DFT results

Compound & Space group & Case & Method & Remark & Calculated electronic band gap [eV] \\
\hline
AuAgLa6O12 & C2/m & -1.5% biaxial strain in the (001) plane & DFT-r2SCAN & - & 1.53 \\
Be2Ge2PSbAs2 & P1 & P1 order with 67% unlike pairs & DFT-HSE06 & doubtful: a label or description may not fit the structure that was computed & 1.00 \\
Mg4Ge4Te3SSe4 & P1 & - & DFT-PBEsol & - & 0.50 \\
ZrRuFeGe & F-43m & - & PBEsol+DMFT & - & 0.00 \\